Calculated properties

According to r2SCAN ΔSCF, a Ti atom (bonded to 5 O at 1.75 to 2.18 Å and 1 N at 2.06 Å; bonded to the added O; 1.9 Å into the amorphous Al2O3 from the electrode's outer plane) at interstitial O (1.7 Å into the amorphous Al2O3 from the electrode's outer plane) in a stack of amorphous Al2O3 film with TiN(001) top and bottom electrodes and 5.2 × 10¹⁴ cm⁻² of extra oxygen (remark: atoms' shifts narrowly missed their lab check; one small model of the interface; the stack has a lower, rebuilt form; includes a wider rearrangement of the stack; atoms move off their sites; a final state screened by an electron from the metal, up to 1 eV under the poorly screened one) has a Ti 2p core-level shift relative to the same atom in the defect-free structure of 0.47 eV.

According to PBEsol ΔSCF on r2SCAN geometries, a substitutional chromium impurity at the titanium site in rutile TiO2 (space group P42/mnm) (charge +2, atom: Ti with 6 O at 1.84 to 2.22 Å, 3.6 Å from the defect) (remark: such values missed their lab check, which had only other elements) has a Ti 2p BE shift vs. pristine crystal of -0.13 eV.

At the HSE06 ΔSCF on r2SCAN geometries level, a substitutional titanium impurity at the hafnium site neighboring a nitrogen interstitial defect in monoclinic HfO2 (charge +3, atom: Ti with 6 O at 1.84 to 2.34 Å and 1 N at 2.29 Å, part of the defect) (remark: such values missed their lab check, which had only other elements) shows a Ti 2p binding energy minus that of titanium substituting for hafnium in charge state 0 of 0.16 eV.

According to r2SCAN ΔSCF, a substitutional carbon impurity at the oxygen site neighboring a substitutional titanium impurity at the zirconium site in monoclinic ZrO2 (space group P21/c) (charge -2, on the O site with 4 Zr at 2.15 to 2.27 Å, atom: Ti with 1 C at 1.90 Å and 6 O at 1.98 to 2.56 Å, part of the defect) (remark: such values missed their lab check, which had only other elements) has a Ti 2p binding energy minus that of titanium substituting for zirconium in charge state 0 of -2.12 eV, an initial-state Ti 2p binding-energy shift with respect to the Ti_Zr defect with charge 0 of -1.87 eV and a final-state relaxation contribution to the Ti 2p BE shift (reference: Ti on the Zr sublattice at charge 0) of -0.25 eV.